Computed values

| compound | space group | case | functional | remark | average electron effective mass [m0] | lab value |
|---|---|---|---|---|---|---|
| CaHf2O7Sr2 | I4mm | - | r2SCAN | - | 0.52 | - |
| lanthanum niobate | P-4m2 | - | PBE | doubtful | 0.69 | - |
| Pb2TiSnO6 | Pmm2 | - | r2SCAN | - | 0.71 | - |
| stannic oxide | P42/nmc | - | LDA | - | 0.14 | SnO2 (P42/mnm): electron mass 0.3 m_e (density-of-states) |
| lutetium(III) selenide | R-3c | - | PBEsol | - | 0.67 | - |
| O6PbSn2Sr | P4/mmm | - | PBEsol | - | 0.23 | - |
| Ge3Si3N8 | C2 | +3% biaxial strain in the (001) plane | PBEsol | - | 0.32 | - |
| spinel cadmium aluminate | - | - | r2SCAN+D3(BJ) | - | 0.33 | - |
| Ge2O8SiSn | Imm2 | - | LDA | - | 0.27 | - |
| willemite-II silicon nitride | - | uniaxial strain ε = -1.2% along [111] | GFN1-xTB (tight binding) | - | 0.76 | Si3N4 (amorphous): electron mass 0.5 m_e (film, approximate value) |
| Ba2BiNbO6 | Pmm2 | - | MS2 | doubtful | 1.58 | - |
| ordered Mg0.375Zn0.625O | Cm | uniaxial strain ε = -0.5% along [100] | PBEsol | - | 0.22 | - |